Simulation summary

Q: What does hybrid DFT (HSE06) give for BaHfSe3 (P63/mmc) (remark: doubtful: it includes the strain energy of another functional's geometry)?
A: The heat of formation is -1.83 eV atom⁻¹.